Simulation summary

With r²SCAN, we obtain for orthorhombic Ba2CaMgPb2 intermetallic [Pmc21, no. 26] ((1,1) superlattice) a mean distance from Mg to its 4 nearest neighbours of 3.186 Å.